{"compound": "Ga vacancy with added 2 H near the interface of amorphous Al₂O₃ on amorphous InGa₃Zn₂O₈", "system": "2.2 Å deep in a-InGa₃Zn₂O₈, measured from interface 1", "method": "DFT-HSE06", "remark": "one site in one model; this method missed its lab check", "one third of the trace of the 17O hyperfine tensor A, atom with the most spin, charge state +2 [MHz]": -52.9}
{"compound": "V_Zn–H complex near the a-HfO₂/a-InGaZn₄O₇ interface", "system": "2.2 Å deep in a-InGaZn₄O₇, measured from interface 1", "method": "DFT-HSE06", "remark": "one site in one model; the passivant doesn't stay bonded at the defect; the defect moves or rebonds away from this site; this method missed its lab check", "one third of the trace of the 17O hyperfine tensor A, atom with the most spin, charge state +2 [MHz]": -52.6}
{"compound": "Mg_Ga with added H near the a-Al₂O₃/a-InGaZnO₄ interface", "system": "2.3 Å deep in a-InGaZnO₄, measured from interface 1", "method": "DFT-HSE06", "remark": "one site in one model; this method missed its lab check", "one third of the trace of the 17O hyperfine tensor A, atom with the most spin, charge state +1 [MHz]": -53.5}
{"compound": "oxygen interstitial close to the amorphous SiO₂/amorphous InGaZnO₄ interface", "system": "1.7 Å into the amorphous InGaZnO4 from interface 2, bonded to 1 O at charge +2, bonded to 1 Ga + 1 In + 1 Zn at charge -2", "method": "DFT-HSE06", "remark": "one site in one model; this method missed its lab check", "one third of the trace of the 17O hyperfine tensor A, atom with the most spin, charge state +2 [MHz]": -40.6}
{"compound": "O dangling bond backed by one Si near the amorphous SiO₂/monolayer MoS₂ interface", "system": "0.5 Å deep in a-SiO₂, measured from interface 1", "method": "HSE06+D3(BJ)", "remark": "one site in one model; this method missed its lab check", "one third of the trace of the 17O hyperfine tensor A, atom with the most spin, charge state 0 [MHz]": -151.4}
{"compound": "interstitial O near the interface of HfO2/SiO2 on Si(001)", "system": "1.1 Å into the amorphous SiO2 from interface 1, the upper (001) face of Si against SiO2, bonded to 2 Si at charge 0, bonded to 2 Si at charge -2", "method": "DFT-HSE06", "remark": "one site in one model; its depth differs with its charge; this method missed its lab check", "one third of the trace of the 17O hyperfine tensor A, atom with the most spin, charge state -1 [MHz]": -60.8}
{"compound": "silicon on the hafnium site near the interface of a-HfO₂ on a-InGaZnO₄", "system": "2.5 Å from interface 2 in a-HfO₂, coordinated by 6 O", "method": "DFT-HSE06", "remark": "one site in one model; this method missed its lab check", "one third of the trace of the 17O hyperfine tensor A, atom with the most spin, charge state +1 [MHz]": -86.8}
{"compound": "Zn on Al's site near the interface of amorphous Al2O3 on amorphous InGaZn4O7", "system": "5.2 Å into the amorphous Al2O3 from interface 1, at a site bonded to 4 O", "method": "DFT-HSE06", "remark": "one site in one model; this method missed its lab check", "one third of the trace of the 17O hyperfine tensor A, atom with the most spin, charge state 0 [MHz]": -110.1}
{"compound": "oxygen interstitial close to the amorphous HfO₂/amorphous In₃GaZn₂O₈ interface", "system": "in amorphous HfO₂, 5.9 Å away from interface 1, relaxed coordination 2 × Hf + 1 × O in charge state +2 and 3 × Hf in charge state -2", "method": "DFT-HSE06", "remark": "one site in one model; this method missed its lab check", "one third of the trace of the 17O hyperfine tensor A, atom with the most spin, charge state +1 [MHz]": -67.3}
{"compound": "Ge-O• centre near the interface of GeO₂ on Ge(001), model 2", "system": "4.3 Å deep in a-GeO₂, measured from interface 2", "method": "DFT-HSE06", "remark": "one site in one model; this method missed its lab check", "one third of the trace of the 17O hyperfine tensor A, atom with the most spin, charge state 0 [MHz]": -40.7}
{"compound": "Si dangling bond (backed by two N and one O) with added O near the interface of SiO2 on Si3N4", "system": "0.7 Å deep in a-Si₃N₄, measured from interface 2", "method": "DFT-HSE06", "remark": "one site in one model; this method missed its lab check", "one third of the trace of the 17O hyperfine tensor A, atom with the most spin, charge state 0 [MHz]": -36.1}
{"compound": "V_In–3H complex near the interface of a-Al₂O₃ on a-In₃GaZn₂O₈", "system": "2.3 Å deep in a-In₃GaZn₂O₈, measured from interface 1", "method": "DFT-HSE06", "remark": "one site in one model; this method missed its lab check", "one third of the trace of the 17O hyperfine tensor A, atom with the most spin, charge state +3 [MHz]": -57.1}
{"compound": "V_Ga–H complex near the a-HfO₂/a-InGa₃Zn₂O₈ interface", "system": "3.0 Å deep in a-InGa₃Zn₂O₈, measured from interface 1", "method": "DFT-HSE06", "remark": "one site in one model; the passivant doesn't stay bonded at the defect; its depth differs with its charge; this method missed its lab check", "one third of the trace of the 17O hyperfine tensor A, atom with the most spin, charge state +1 [MHz]": -49.1}
{"compound": "O dangling bond backed by one Hf near the amorphous HfO₂/monolayer WS₂ interface", "system": "2.0 Å deep in a-HfO₂, measured from interface 1", "method": "HSE06+D3(BJ)", "remark": "one site in one model; this method missed its lab check", "one third of the trace of the 17O hyperfine tensor A, atom with the most spin, charge state 0 [MHz]": -49.7}
{"compound": "V_O–Cl complex near the a-HfO₂/a-In₂O₃ interface", "system": "2.0 Å deep in a-HfO₂, measured from interface 1", "method": "DFT-HSE06", "remark": "one site in one model; this method missed its lab check", "one third of the trace of the 17O hyperfine tensor A, atom with the most spin, charge state +2 [MHz]": -50.7}
{"compound": "interstitial C atom close to the interface between SiO₂ and 4H-SiC(11̄00)", "system": "0.2 Å into the 4H-SiC from interface 1, bonded to 1 C + 1 O at charge +2, bonded to 1 C + 1 O + 1 Si at charge -4", "method": "DFT-HSE06", "remark": "one site in one model; its depth differs with its charge; this method missed its lab check", "one third of the trace of the 17O hyperfine tensor A, atom with the most spin, charge state +1 [MHz]": -33.4}
{"compound": "near-interface O dangling bond back-bonded to two Hf for amorphous HfO₂ on monolayer WSe₂", "system": "1.6 Å deep in a-HfO₂, measured from interface 1", "method": "HSE06+D3(BJ)", "remark": "one site in one model; this method missed its lab check", "one third of the trace of the 17O hyperfine tensor A, atom with the most spin, charge state 0 [MHz]": -45.6}